| Crystal | Symmetry | System | Functional | Result |
|---|---|---|---|---|
| Mn-Co-Ru compound Mn4CoRu3 | P4/mmm, No. 123 | 99Ru Mössbauer parameters | r2SCAN | average isomer shift relative to Ru metal -0.07 mm/s |
| Zr-V-Sn compound ZrV6Sn6 | P6/mmm, No. 191 | - | r2SCAN | density of states at the Fermi level with spin-orbit coupling 0.40 per eV per atom |